When Cs₂O₄Zn₃ in Ibam (at 300 K) is calculated with r2SCAN, the intragranular κ_lat along the a axis (grain size 100 nm) is 3.4 W/m·K, the b-axis lattice thermal conductivity of a single 100 nm grain is 2.4 W/m·K and the c-axis lattice thermal conductivity of a single 100 nm grain is 0.94 W/m·K. We ran r²SCAN+rVV10 on SeTeW in C2/m (at 300 K) and found that its wavenumber below which vibrational modes carry 50% of the heat current is 47 cm-1 and its wavenumber below which vibrational modes carry 90% of the heat current is 101 cm-1.